Calculated properties

Sc<sub>6</sub>Rh<sub>5</sub> (Immm, No. 71) / r2SCAN meta-GGA / ΔE<sub>f</sub>: -1.0 eV per atom
Ca<sub>2</sub>MgAg<sub>5</sub> (I4/mmm, No. 139) / r2SCAN meta-GGA / magnitude of C<sub>Q</sub>(Mg): 0.898 MHz / position of the highest-frequency peak in the magnesium NQR spectrum: 0.269 MHz
Ni<sub>4</sub>Cu<sub>4</sub>Ga (I4/mmm, No. 139) / r2SCAN meta-GGA / atomic volume: 11 Å^3/atom
Bi<sub>2</sub>SnF<sub>8</sub> (C2/m, No. 12) / r2SCAN meta-GGA / mean net atomic charge of Bi from Bader analysis: 2.28 e / mean net atomic charge of Sn from Bader analysis: 1.70 e / mean net atomic charge of F from Bader analysis: -0.78 e
MgNiGe (Pnma) / r2SCAN meta-GGA / (ρλ)_max (worst transport axis): 22.6 ×10⁻¹⁶ Ω m²
C<sub>16</sub>H<sub>13</sub>FO<sub>3</sub>S (P-1, No. 2) / r²SCAN+rVV10 / average Bader volume of C: 10.2 Å^3 / average Bader volume of H: 6.6 Å^3 / average Bader volume of O: 17.2 Å^3 / average Bader volume of S: 6.7 Å^3 / average Bader volume of F: 16.4 Å^3
SrLaAuZn (F-43m, No. 216), 197Au Mössbauer effect / r2SCAN meta-GGA / nuclear quadrupole splitting of Au: 0.00 mm/s
MgC<sub>2</sub>S<sub>2</sub>O<sub>6</sub>F<sub>6</sub> (R-3, No. 148) / r²SCAN+rVV10 / electron effective mass in the ab plane: 0.76 mₑ / electron effective mass along c: 3.5 mₑ
tetragonal YSi<sub>2</sub> / r2SCAN meta-GGA / partial DOS of Y 4d states at E<sub>F</sub> per eV and Y atom: 0.44 / partial DOS of Si 3p states at E<sub>F</sub> per eV and Si atom: 0.23
La3RhZn (C2/m) / r2SCAN meta-GGA / mean net atomic charge of La from Bader analysis: 0.95 e / mean net atomic charge of Rh from Bader analysis: -1.62 e / mean net atomic charge of Zn from Bader analysis: -1.24 e
C8H14Cl2Cu2N4S2 (P21/c) / r²SCAN+rVV10 / effective electron mass at 10° to the ab-plane normal: 6.4 mₑ / m<sub>e</sub>* along b: 47 mₑ
CsNaSb (I4/mmm) / r²SCAN+rVV10 / calculated min. direct gap: 0.31 eV / calculated band gap with SOC: 0.00 eV
Ba2H3I (P-3m1) / r²SCAN+SOC / hole-band spin splitting: 0.00 meV / valence-band spin-splitting coefficient α: 0.00 eV Å / spin splitting of the conduction band: 0.00 meV / k-linear conduction-band spin-splitting coefficient: 0.00 eV Å
TaCo<sub>2</sub>Ru (P4/mmm, No. 123) / r2SCAN meta-GGA / calculated band gap with SOC: 0.00 eV
TiMn2Ga5 (I4/mmm) / r2SCAN meta-GGA / atomic volume: 15 Å^3/atom
Tl3WBr2Cl6 (P-1, #2) / r²SCAN+U+rVV10 / hole effective mass at 29° from the a* axis: 0.42 mₑ / [11−1] hole mass: 2.3 mₑ / hole effective mass at 8° from [011]: 2.5 mₑ